Calculated properties

At the DFT-r2SCAN level, Mg₂SeS in No. 122 (remark: signs depend on the cell's orientation) shows a d14 of -9.1 pC/N and a d36 of -9.0 pC/N.

According to r2SCAN+rVV10, ScPSe2S2 in P-1 (at 600 K) has a cubic-to-harmonic force ratio in percent at classical thermal displacements of 24, a percentage contribution of four-phonon processes to the scattering of heat-carrying phonons of 12 and a Wigner coherence term as a percentage of total κL of 15.

According to DFT-r2SCAN, ZnRbBP₂O₈ in No. 2 (absolute temperature 300 K) has a phononic part of the thermal conductivity of 1.3 W/(m·K), a kL (no isotope scattering) of 1.4 W/(m·K), a lattice thermal conductivity κL for 100 nm grains of 1.2 W/(m·K), a lattice component of thermal diffusivity of 0.71 mm²/s, a constant-volume volumetric heat capacity ρc_v of 1.90 MJ/(m³ K) and a heat-capacity-weighted anharmonic linewidth (% of frequency) of 3.3.

According to r2SCAN + SOC, Ba₃AsN in No. 194 (remark: The undoped crystal's own electrons and holes change the coefficient by 10 μV/K or more up to 10¹⁸ per cm³ at 900 K, and the second set's often at heavier doping and lower temperature too. Those values hang on the gap, and on giving electrons and holes the same relaxation time. r2SCAN usually makes a gap too narrow. HSE06 gives these bands a gap of 1.40 eV) has an undoped conductivity σ divided by scattering time τ at 600 K of 0.00014 ×10¹⁸ per Ω m s and an undoped conductivity σ divided by scattering time τ at 900 K of 0.0079 ×10¹⁸ per Ω m s.

At the DFT-HSE06 level, γ-manganous sulfide in No. 186 shows an optical permittivity ε_opt of 5.02, a RI of 2.24, a birefringence δ of 0.026, an electronic zero-frequency reflectivity R(0) of 0.147 and an optical polarizability of 5.85 Å³ per formula unit. Experiment gives MnS (P63mc) an electronic permittivity of 6 (γ) and a refractive index of 2.45 (wurtzite, at 589 nm, average over directions).

According to DFT-r2SCAN, WNbCa₂N₅ in No. 36 (absolute temperature 600 K) has a median group speed of heat-carrying modes in the direction of best heat conduction of 2.3 km s⁻¹ and a median lifetime of the phonons responsible for heat conduction along the easiest heat-flow direction of 1.9 ps.

According to PBEsol on HSE06 bands + SOC, holes in wurtzite cadmium(II) telluride has a μ_drift (∥ a, 300 K) of 110 cm2/V·s and a c-axis drift mobility (300 K) of 66 cm2/V·s.

According to DFT-r2SCAN, Rb2GeF6 in P-3m1 has a pressure coefficient of the highest-frequency mode of 5.5 cm-1/GPa, a Grueneisen coefficient of the highest-lying vibrational mode of 0.27, a minimum mode Grüneisen parameter for frequencies at or above 50 cm-1 of -0.12 and an elastic bulk modulus of 30 GPa.